Crystal, Case, Functional, Remark, Result
clean TiN(100) surface, "N atom (bonded to 3 H, and to Ti of the surface) of intact adsorbed NH3, at a coverage of 0.86/nm²", PBEsol ΔSCF on r2SCAN+rVV10 geometries, "its lab check passed, but had no case like this", N 1s XPS peak position on a Fermi-referenced binding-energy scale calibrated with one measured line 400.68 eV; N 1s CLS relative to the substrate component 3.25 eV
splitting of CH3NCN* into CH3N* and CN* on the CoSi2(111) surface with silicon as the outermost layer, -, harmonic transition-state theory on r2SCAN+rVV10//rev-vdW-DF2, the same calculation in rev-vdW-DF2 missed its lab check on barriers, "log10(k_1/s⁻¹), forward step, T = 200 °C 2.5; log10(k_1/s⁻¹), forward step, T = 300 °C 4.2; log10(k_1/s⁻¹), forward step, T = 400 °C 5.4; log10 of the reverse reaction rate per site in s⁻¹ at unit coverages and 300 °C 7.6"
amorphous ternary oxide containing indium and zinc in a mole ratio of 1 to 1, "Zn atom (neighbours O at 1.92, 1.94, 2.06 and 2.24 Å; nearest metal Zn at 3.12 Å; 1.92 Å from the defect) at an O vacancy (charge +2; the missing O was bonded to 1 In and 3 Zn; nearest metals Zn at 1.9 Å, In at 2.1 Å, Zn at 2.2 Å, Zn at 3.1 Å and Zn at 3.2 Å)", HSE06 on r2SCAN geometries, such values missed their lab check; a learned potential made the glass, ⁶⁷Zn NQCC (C_Q) 51.1 MHz; η_Q 0.52
O2 on Se's site in free-standing monolayer PdSe2 (pentagonal), -, r2SCAN+rVV10, -, q at E_F = E_VBM + E_g/2 0.00 e
amorphous InGaZnO4, "Ga atom (bonded to 4 O; 3.71 Å from the defect) at an O vacancy holding two H (charge +2; as one H on metal and a hydroxyl; the missing O was bonded to 2 In, 1 Ga and 1 Zn; nearest metals Ga at 2.0 Å, In at 2.2 Å, Zn at 2.5 Å, In at 2.5 Å and Zn at 3.2 Å)", LAK on r2SCAN geometries, such values missed their lab check; a learned potential made the glass, gallium-71 quadrupolar coupling C_Q -20.5 MHz
Ir(acetylacetonate)3 adsorbate on the Ir(111) slab, acac: acetylacetonate, r2SCAN+rVV10//rev-vdW-DF2, the same calculation in rev-vdW-DF2 missed its lab check on binding energies, harmonic Gibbs free energy of adsorption at 10 Pa and 200 °C -1.28 eV; harmonic Gibbs free energy of adsorption at 10 Pa and 300 °C -0.90 eV; harmonic Gibbs free energy of adsorption at 10 Pa and 400 °C -0.51 eV
gas-phase dissociation Zn(OH)(iPr-amd)⁻ → Zn(iPr-amd)⁻ + OH, "iPr-amd: N,N'-diisopropylacetamidinato", ωB97M-V//ωB97X-D3(BJ), not checked against measurements; the ion is at best metastable; a dipole-bound anion wouldn't show in this basis, dissociation energy at 0 K 3.05 eV
gas-phase dissociation EtCOOH → CH3CHC(O)OH + H, parent molecule: propionic acid, r2SCAN-D4//ωB97X-D3(BJ), not checked against measurements, dissociation energy at 0 K 3.68 eV